Computed values

hybrid DFT (HSE06) gives the point defect Cl_i in wurtzite cadmium selenide (space group P6_3mc, hexagonal) a distance between Cl and its nearest neighbor Cd in the -1 charge state of 2.68 Å.
ωB97M-V//r2SCAN+rVV10 predicts that the etch step (*O)3Si(OH) + HF(g) → (*O)2SiF(OH) + *OH (HF breaking the Si-O back bond) on OH-covered amorphous SiO2 (4.1 nm⁻²) (at a site where one Si atom starts bonded to O at 1.60, O at 1.63, O at 1.64, O at 1.64 Å, 1.45 nm² cell) (remark: not checked against measurements; one patch of a glass that a learned potential made; one site of one small amorphous model; the surface is metastable, as it has a lower form) has an E_ads before reaction (negative = bound) of -0.59 eV, a ΔE_rxn (separated reactants → product) of -1.11 eV and an energy of reaction at the most stable site found, referenced to the separated reactants of -1.64 eV.
rev-vdW-DF2 gives B2 ScZn (space group Pm-3m) (remark: not checked against measurements) an enthalpy of formation at 298 K (harmonic approximation) of -0.401 eV atom⁻¹.
RPBE on r2SCAN geometries gives a recoil event initiated on the aluminum sublattice of Al2O3 (alumina) (corundum structure, bonded to 6 O, 190-atom cell at 0 K, kicked about 3° off the line of one of its bonds, towards that neighbour, 3° from pointing at a bonded neighbour, 115° from the c axis, on a line that passes 0.1 Å from the O atom 1.9 Å ahead, one trajectory after a recoil of 39.1 eV) (remark: not checked against measurements) a trajectory's peak potential energy above that of the defect-free crystal of 27.10 eV.
RPBE//rev-vdW-DF2 predicts that CH3CNHCH3 on Rh(111) (remark: the same calculation in rev-vdW-DF2 missed its lab check) has a ΔE_form with CH4, NH3 and H2 gases as the energy reference of 3.31 eV.
ωB97X-D3(BJ) predicts that the gas-phase reaction Al(CH3CH(CH3)O)(CH3)2 + Si(NH2)(OSiH3)3 → Al(NHSi(OSiH3)3)(CH3CH(CH3)O)(CH3) + CH4 (second reactant: a molecular model of an amino group on oxide; surface modeled: silicon oxynitride) has a molar activation entropy from infinitely separated reactants along the singlet reaction path at 1 bar and 298 K of -262.0 J/(mol K) and a ΔE_ZPE (singlet TS minus separated reactants) of 2.0 kJ/mol.
rev-vdW-DF2 gives the band of the Ge-H stretch of GeH bonded to three Ge (3 modes per cell) at the reacting site after the step H2S(g) → SH* + H* (at two bonded surface atoms (bare Ge and bare Ge)) on H-terminated Ge(110) (apart from the reaction site) (1.4 nm² cell) (remark: the product may have lower forms) an average length of the stretching bonds of 1.556 Å.
r2SCAN + spin-orbit coupling predicts that Al6Re (space group Cmcm) (remark: not checked against measurements) has a (ħω_p,a)² of 5.95 eV², a (ħω_p,b)² of 11.5 eV² and a squared Drude plasma frequency (ħω_p)² along c of 12.3 eV².
DLPNO-CCSD(T)/CBS//B3LYP-D4 plus ωB97M-V/SMD solvation gives the aqueous cleavage of the Si-Si bond of Si(OH)3-SiH2BH3⁻ (a cluster model of boron-doped silicon) by F⁻ (3 further explicit waters, etchant at 1 mol/L, associative path) (remark: this method missed its lab check; continuum solvation is poor at so high a charge) a relative Gibbs energy of the pre-reactive complex (25 °C, separated reactants as zero) of 28.9 kJ/mol, a Gibbs free energy change at 25 °C from the separated reactants to transition state 1 (Si-F bond-forming step) of 66.4 kJ/mol, a free energy ΔG of the reaction intermediate referenced to infinitely separated reactants (adduct, 25 °C) of 55.0 kJ/mol, a G(TS2) − G(separated reactants) for Si–Si cleavage with H transfer at 25 °C of 117.1 kJ/mol and a free energy of the product complex with respect to the isolated reactants at 25 °C of -78.8 kJ/mol.
binary-encounter-Bethe (BEB) theory on Hartree-Fock orbitals with an ωB97M-V threshold predicts that gaseous CuF(NH2) (name: amidofluorocopper) (remark: not checked against measurements; Hartree-Fock's electronic state may differ from DFT's) has a total ionisation cross section σ_ion for 100 eV electrons of 6.12 Å², a total ionisation cross section σ_ion for 200 eV electrons of 5.90 Å², a total ionisation cross section σ_ion for 500 eV electrons of 4.19 Å² and a total ionisation cross section σ_ion for 1000 eV electrons of 2.77 Å².
harmonic transition-state theory on RPBE//rev-vdW-DF2 predicts that *Mo(NH2)(CO)3 → *Mo(CO)3 + *NH2 on β-Mo2N(001) (Mo/N-terminated) has a log10 of the forward rate constant in s⁻¹ at 200 °C of 6.4, a log10 of the forward rate constant in s⁻¹ at 300 °C of 7.6, a log10 of the forward rate constant in s⁻¹ at 400 °C of 8.5 and a log10 of the reverse rate coefficient in s⁻¹ per surface site at 300 °C, for unit coverages of the reacting species of 12.7.
DFT (r2SCAN) predicts that Ga2O3 (gallium oxide) (space group C2/m, monoclinic) (β-gallia-type structure, axes b < c < a, β = 104°, in shear on (100) along [011], other stresses relaxed) has a strain normal to the shear plane at 21% shear strain of 4.9 %, a strain normal to the shear plane at 21.9% shear strain of 5.8 % and a strain normal to the shear plane at 22.3% shear strain of 6.2 %.
B2GP-PLYP-D3(BJ)//ωB97X-D3(BJ) gives the gas-phase dissociative ionization e⁻ + MoCl5(AsH3) → MoCl4(AsH3) + Cl⁺ + 2 e⁻ (remark: not checked against measurements) a thermodynamic threshold (T = 0 K) of 14.88 eV.
r2SCAN+rVV10//rev-vdW-DF2 predicts that HCl on the Al-terminated (110) surface of Al3Ta (remark: the same calculation in rev-vdW-DF2 missed its lab check on binding energies) has an adsorption free energy in the harmonic approximation at 200 °C and 10 Pa of 0.67 eV, an adsorption free energy in the harmonic approximation at 300 °C and 10 Pa of 0.86 eV and an adsorption free energy in the harmonic approximation at 400 °C and 10 Pa of 1.05 eV.
r2SCAN+rVV10//rev-vdW-DF2 gives the reaction CHC(O)CHO* → CHC(O)CO* + H* on Cu(111) (remark: not checked against measurements) a ΔE_rxn (species adsorbed separately) of 0.55 eV.
r2SCAN ΔSCF on r2SCAN+rVV10 geometries predicts that a C atom (bonded to 3 H and N; one of 2 alike) of intact adsorbed SiMe3(NMe2) on bare AlN (10-10) substrate (coverage 1.08 per nm²) (remark: not checked against measurements; at best metastable, as a reacted form is lower) has a C 1s BE shift referenced to C attached to 3 H and one N in TMSDMA vapor of -0.22 eV, an initial-state shift ΔE_init(C 1s) relative to C bonded to 3 H and N in a free Me3SiNMe2 molecule of 1.24 eV and a C 1s final-state shift relative to C bonded to 3 H and N in gas-phase DMATMS of -1.46 eV.
PBEsol (partly with r2SCAN force constants) + T-matrix and Boltzmann transport gives the point defect C_As in zincblende gallium arsenide (charge -1, no free-carrier scattering, 1e20 defects/cm³) (remark: the same calculation in r2SCAN missed its lab check on dopants that give free carriers; the defect's scattering is probably a little low) a mean phonon-defect scattering rate at 0.5 THz (force-constant perturbation only) of 0.0052 ns⁻¹, a mean phonon-defect scattering rate at 1 THz (force-constant perturbation only) of 0.16 ns⁻¹, a mean phonon-defect scattering rate at 1.5 THz (force-constant perturbation only) of 2.3 ns⁻¹, a mean phonon-defect scattering rate at 2 THz (force-constant perturbation only) of 19 ns⁻¹, a mean phonon-defect scattering rate at 3 THz (force-constant perturbation only) of 72 ns⁻¹ and a mean phonon-defect scattering rate at 4 THz (force-constant perturbation only) of 4.9 ns⁻¹.
ωB97M-V//r2SCAN+rVV10 gives the etch step *GaF2 + HCl(g) → *GaF2-Cl + H (on 1 N) (HCl splitting its H-Cl bond) on GaN(0001), with three F for every four top Ga atoms (1.05 nm² cell) (remark: not checked against measurements; other bonds change too; the polar slab has an unscreened field) a ΔE_rxn (separated reactants → product) of -0.90 eV.
ωB97M-V//ωB97X-D3(BJ) gives OH⁻ formation from InH(OH)2 by gas-phase DEA with loss of neutral InH(OH) (remark: not checked against measurements) a thermodynamic threshold (T = 0 K) of 2.05 eV.
DFT (r2SCAN) predicts that an O atom (bonded to 3 Ga; 3.27 Å from the defect) at an O vacancy holding two H (charge +2; as one H on metal and a hydroxyl; the missing O was bonded to 4 Ga; nearest metals Ga at 1.8 Å, Ga at 2.0 Å, Ga at 2.2 Å, Ga at 2.2 Å and Ga at 3.3 Å) in a-InGaO (In:Ga = 1:2) (remark: not checked against measurements; a learned potential made the glass; without the cell's charged background, about 0.2 eV higher per unit of positive charge; with the core hole its sign may differ) has an initial-state O 1s core-level shift (CLS) from the mean O binding energy in the defect-free film of -0.10 eV and an initial-state O 1s core-level shift (CLS) from the same atom's binding energy in the pristine structure of 0.04 eV.
DFT (LDA) gives a MoS2-on-WS2-on-MoS2 trilayer whose bottom, middle and top layers occupy AbA, BcB and CaC sites (sites lettered from the bottom, anions in capitals, strained to a common lattice) (remark: not checked against measurements) a lattice parameter of 3.124 Å, a change in electrostatic potential from the bottom vacuum to the top vacuum of -161.7 mV and a vertical electric polarisation P_2D (upwards taken as positive) of -1.432 pC/m.
ωB97X-D3(BJ) predicts that gaseous Ta(NH2) (name: amidotantalum) has a harmonic frequency 1 of 6 (lowest to highest) of 551 cm^-1, a harmonic frequency 2 of 6 (lowest to highest) of 581 cm^-1, a harmonic frequency 3 of 6 (lowest to highest) of 694 cm^-1, a harmonic frequency 4 of 6 (lowest to highest) of 1565 cm^-1, a harmonic frequency 5 of 6 (lowest to highest) of 3517 cm^-1 and a harmonic frequency 6 of 6 (lowest to highest) of 3605 cm^-1.
r2SCAN+rVV10 gives a C atom (in C8H8O2Ru; bonded to H, 2 C and Ru; one of 2 alike) of reacted tricarbonyl(1,3-cyclohexadiene)ruthenium (split into C8H8O2Ru (on Mo and O) and CO (on Mo)) on Mo(110) with one threefold-site O atom per two top-layer Mo atoms (2×1 periodicity) (coverage 0.89 per nm²) (remark: other products may be lower) an interatomic distance between bonded C and H atoms of 1.08 Å, a shortest C-C bond distance of 1.41 Å, a C-C bond length (max) of 1.45 Å, an interatomic distance between bonded C and Ru atoms of 2.24 Å and a height above the topmost non-hydrogen atom of the adsorbate-free surface of 3.2 Å.
LC-ωPBE-D3(BJ)/SMD//B3LYP-D4 predicts that aqueous H2O2/H3O⁺ oxidation of the In-P bond in the InP model cluster In(OH)2(H2O)-PH2 (3 further explicit waters, etchant at 1 mol/L, its parts already together, multistep oxidation) (remark: this method missed its lab check; no saddle was found, so a constrained structure stands in for it; includes the metal's uptake of water; the metal may hold too few waters) has a G(TS2) − ΣG(isolated reactants) for the In–O bond-forming step at 25 °C of -347.4 kJ/mol.